Task: estimate the LDA (VWN) result for TiAg in Pm-3m.
Answer: calculated band gap 0.00 eV

Measurements on unstrained Cs3Sb (DO3, Fm-3m) find a band gap of 1.6 eV.
Q: What does PBE+D3(BJ) give for cubic Cs3Sb (biaxially strained by +0.8% in the (110) plane)?
A: The calculated band gap is 0.73 eV.

Experiment gives InP (F-43m) a band gap of 1.34 eV (zincblende, 298 K, direct).
Q: What does GW (G₀W₀@LDA) give for InP?
A: The calculated band gap is 1.24 eV.

Task: estimate the HSE06@PBE result for ordered Cs0.5Li0.5Cl0.5Br0.5 in R3m, #160 (external pressure of 1 GPa).
Answer: calculated band gap 5.36 eV

Task: estimate the HSE03 result for ordered PbS0.25Se0.25Te0.5 in P2/m, #10 (shear strain of +5.4% between the [100] and [010] directions).
Answer: calculated band gap 0.65 eV

Task: estimate the SCAN result for alpha-cristobalite-like CO2.
Answer: calculated band gap 7.49 eV

Task: estimate the HSE06@PBE result for an atomically thin sheet of ordered HfSe0.75S1.25 (biaxially strained in plane by -2.4%).
Answer: calculated band gap 1.12 eV

In the lab, unstrained ScN (Fm-3m) shows a band gap of 0.9 eV.
Q: What does HSE06 give for rock-salt ScN in Fm-3m (-2.25% biaxial strain in the (001) plane, other dimensions held)?
A: The calculated band gap is 0.78 eV.

Task: estimate the optB86b-vdW result for Tl3ClBr2 in P-6m2, #187 (shear strain of +3.38% between the [0001] and [1-100] directions).
Answer: calculated band gap 1.81 eV

Task: estimate the revPBE result for TiTaNb2Ru4 in Amm2, #38.
Answer: calculated band gap 0.00 eV

Q: What does PBE give for scheelite ZrGeO4?
A: The calculated band gap is 3.99 eV.

Task: estimate the PBEsol result for Ge5SiN8 in F-43m (+2% biaxial strain in the (111) plane).
Answer: calculated band gap 1.50 eV